* titanium at the Σ19 (116)[1-10] symmetric tilt boundary of body-centered cubic Mo, one solute per 0.61 nm² of boundary area: r2SCAN (remark: this method missed its lab check) segregation energy from a substitutional site in bulk Mo (negative if bound) (most stable site) -0.10 eV